formula  symmetry  system  functional  minimum optical phonon frequency ω_min at the Γ point (imaginary modes negative) [1/cm]
Mg2Cd3Zn3O8  P3m1, no. 156  -  SevenNet-0 (machine-learned potential)  28.57
Sn2GeSe6  -  sheet, +1.5% biaxial strain in its plane  PBEsol  56.37
FeCo7  Cmm2, no. 35  -  MACE-MPA-0 (machine-learned potential)  110.3
FeNi2Te4  Fd-3m  -  MACE-MPA-0 (machine-learned potential)  70.96